Simulation summary

[MVS] KAlSeS [C2]: photon energy at which the absorption coefficient reaches 10 μm⁻¹ = 5.191 eV, reflectance (589 nm) = 10.21 %, refractive index at 589 nm = 1.939, imaginary part of the refractive index at 589 nm = 0.000, refractive index at 193 nm = 2.645, imaginary part of the refractive index at 193 nm = 1.034
[r²SCAN] HfZrO4 [Pmn21]: photon energy at which the absorption coefficient reaches 10 μm⁻¹ = 5.323 eV, reflectance (589 nm) = 16.72 %, refractive index at 589 nm = 2.384, imaginary part of the refractive index at 589 nm = 0.000, refractive index at 193 nm = 3.198, imaginary part of the refractive index at 193 nm = 0.923
[HSE06] YLuS3 [Cmcm]: photon energy at which the absorption coefficient reaches 10 μm⁻¹ = 3.275 eV, reflectance (589 nm) = 21.44 %, refractive index at 589 nm = 2.724, imaginary part of the refractive index at 589 nm = 0.002, refractive index at 193 nm = 2.380, imaginary part of the refractive index at 193 nm = 1.987
[HSE06+D3(BJ)] InAlO3 [Cmc21]: photon energy at which the absorption coefficient reaches 10 μm⁻¹ = 5.456 eV, reflectance (589 nm) = 7.808 %, refractive index at 589 nm = 1.776, imaginary part of the refractive index at 589 nm = 0.000, refractive index at 193 nm = 1.999, imaginary part of the refractive index at 193 nm = 0.303
[HSE06+D3] MgAsSe3 [R-3]: photon energy at which the absorption coefficient reaches 10 μm⁻¹ = 2.805 eV, reflectance (589 nm) = 22.97 %, refractive index at 589 nm = 2.841, imaginary part of the refractive index at 589 nm = 0.000, refractive index at 193 nm = 2.397, imaginary part of the refractive index at 193 nm = 1.512
[GGA-PBEsol] Cu2HgGeTeS3 [Cm]: photon energy at which the absorption coefficient reaches 10 μm⁻¹ = 1.217 eV, reflectance (589 nm) = 33.15 %, refractive index at 589 nm = 3.199, imaginary part of the refractive index at 589 nm = 1.229, refractive index at 193 nm = 1.913, imaginary part of the refractive index at 193 nm = 1.945
[M11] Yb2O2S [P-3m1]: photon energy at which the absorption coefficient reaches 10 μm⁻¹ = 10.11 eV, reflectance (589 nm) = 9.189 %, refractive index at 589 nm = 1.870, imaginary part of the refractive index at 589 nm = 0.000, refractive index at 193 nm = 2.031, imaginary part of the refractive index at 193 nm = 0.000
[HSE06] BaGeN2 [I-42d]: photon energy at which the absorption coefficient reaches 10 μm⁻¹ = 4.404 eV, reflectance (589 nm) = 16.05 %, refractive index at 589 nm = 2.337, imaginary part of the refractive index at 589 nm = 0.000, refractive index at 193 nm = 2.764, imaginary part of the refractive index at 193 nm = 1.188
[HSE06] Ca4GeS5 [I4]: photon energy at which the absorption coefficient reaches 10 μm⁻¹ = 3.362 eV, reflectance (589 nm) = 17.99 %, refractive index at 589 nm = 2.473, imaginary part of the refractive index at 589 nm = 0.000, refractive index at 193 nm = 1.848, imaginary part of the refractive index at 193 nm = 1.589
[DD-r²SCANH] Ga2B3P5 [Cm]: photon energy at which the absorption coefficient reaches 10 μm⁻¹ = 3.682 eV, reflectance (589 nm) = 27.73 %, refractive index at 589 nm = 3.225, imaginary part of the refractive index at 589 nm = 0.011, refractive index at 193 nm = 3.089, imaginary part of the refractive index at 193 nm = 3.420
[DD-r²SCANH] NaLi2BiO4 [Fmmm]: photon energy at which the absorption coefficient reaches 10 μm⁻¹ = 3.484 eV, reflectance (589 nm) = 13.13 %, refractive index at 589 nm = 2.136, imaginary part of the refractive index at 589 nm = 0.000, refractive index at 193 nm = 2.072, imaginary part of the refractive index at 193 nm = 0.681
[HSE06] La2OSe2 [Cmcm]: photon energy at which the absorption coefficient reaches 10 μm⁻¹ = 3.014 eV, reflectance (589 nm) = 23.67 %, refractive index at 589 nm = 2.895, imaginary part of the refractive index at 589 nm = 0.003, refractive index at 193 nm = 2.361, imaginary part of the refractive index at 193 nm = 1.911
[rev-vdW-DF2] HfZrS4 [C2/c]: photon energy at which the absorption coefficient reaches 10 μm⁻¹ = 1.758 eV, reflectance (589 nm) = 43.53 %, refractive index at 589 nm = 4.222, imaginary part of the refractive index at 589 nm = 1.624, refractive index at 193 nm = 2.083, imaginary part of the refractive index at 193 nm = 2.147
[mTASK] AgGaP2Se4S2 [C2]: photon energy at which the absorption coefficient reaches 10 μm⁻¹ = 3.262 eV, reflectance (589 nm) = 22.70 %, refractive index at 589 nm = 2.816, imaginary part of the refractive index at 589 nm = 0.101, refractive index at 193 nm = 2.435, imaginary part of the refractive index at 193 nm = 1.368
[HSE06] CsTl3K4S4 [Pm]: photon energy at which the absorption coefficient reaches 10 μm⁻¹ = 3.017 eV, reflectance (589 nm) = 18.73 %, refractive index at 589 nm = 2.526, imaginary part of the refractive index at 589 nm = 0.000, refractive index at 193 nm = 1.033, imaginary part of the refractive index at 193 nm = 1.153
[rev-vdW-DF2] ordered AlTe0.25Se0.25S0.5 [Cm]: photon energy at which the absorption coefficient reaches 10 μm⁻¹ = 2.587 eV, reflectance (589 nm) = 27.68 %, refractive index at 589 nm = 3.218, imaginary part of the refractive index at 589 nm = 0.078, refractive index at 193 nm = 1.501, imaginary part of the refractive index at 193 nm = 2.384
[HSE06] LaScO4 [Cm]: photon energy at which the absorption coefficient reaches 10 μm⁻¹ = 5.558 eV, reflectance (589 nm) = 11.82 %, refractive index at 589 nm = 2.048, imaginary part of the refractive index at 589 nm = 0.000, refractive index at 193 nm = 2.775, imaginary part of the refractive index at 193 nm = 0.488
[B3LYP] Bi3SbSeTe5 [Pm]: photon energy at which the absorption coefficient reaches 10 μm⁻¹ = 1.679 eV, reflectance (589 nm) = 57.78 %, refractive index at 589 nm = 6.765, imaginary part of the refractive index at 589 nm = 1.949, refractive index at 193 nm = 0.722, imaginary part of the refractive index at 193 nm = 1.451
[HSE06] Fe3RuAl12 [Amm2]: photon energy at which the absorption coefficient reaches 10 μm⁻¹ = 1.511 eV, reflectance (589 nm) = 44.47 %, refractive index at 589 nm = 4.585, imaginary part of the refractive index at 589 nm = 1.355, refractive index at 193 nm = 1.571, imaginary part of the refractive index at 193 nm = 2.720
[MGGAC] Ca3SeC3 [P-6m2]: photon energy at which the absorption coefficient reaches 10 μm⁻¹ = 2.517 eV, reflectance (589 nm) = 19.46 %, refractive index at 589 nm = 2.579, imaginary part of the refractive index at 589 nm = 0.000, refractive index at 193 nm = 2.331, imaginary part of the refractive index at 193 nm = 1.113
[HLE16] Al2Ga2TeSeS2 [Cm]: photon energy at which the absorption coefficient reaches 10 μm⁻¹ = 3.312 eV, reflectance (589 nm) = 21.12 %, refractive index at 589 nm = 2.701, imaginary part of the refractive index at 589 nm = 0.009, refractive index at 193 nm = 2.012, imaginary part of the refractive index at 193 nm = 2.276
[B1WC] ordered ZnAs1.75P0.25 [P1]: photon energy at which the absorption coefficient reaches 10 μm⁻¹ = 2.426 eV, reflectance (589 nm) = 32.80 %, refractive index at 589 nm = 3.680, imaginary part of the refractive index at 589 nm = 0.003, refractive index at 193 nm = 2.016, imaginary part of the refractive index at 193 nm = 2.728
[GGA-PBEsol] YOBr [P4/nmm]: photon energy at which the absorption coefficient reaches 10 μm⁻¹ = 5.101 eV, reflectance (589 nm) = 14.19 %, refractive index at 589 nm = 2.209, imaginary part of the refractive index at 589 nm = 0.000, refractive index at 193 nm = 2.480, imaginary part of the refractive index at 193 nm = 1.337
[PBEsol0] LaCuSO [R3m]: photon energy at which the absorption coefficient reaches 10 μm⁻¹ = 4.453 eV, reflectance (589 nm) = 15.22 %, refractive index at 589 nm = 2.280, imaginary part of the refractive index at 589 nm = 0.000, refractive index at 193 nm = 2.119, imaginary part of the refractive index at 193 nm = 1.190